Computed values

cesium silver zirconium selenide (CsAgZrSe3) in Cmcm, no. 63; PBE; volume: 29.0 A^3/atom
cesium cobalt oxide (Cs2Co2O5) in R32, no. 155; r²SCAN+U; maximum atomic magnetic moment μ_max: 2.79 μB; saturation magnetic polarisation J_s: 0.00 T; E(lowest non-FM order) − E(FM): -447 meV per magnetic atom